Simulation summary

Compound	Space group	Theory	Surface energy γ [J m-2]
Cu₅Sn₂Te₇(111) slab	C2	RPBE	0.2
Au₆InAl₂(111) slab	C2/c	r2SCAN+rVV10	1.1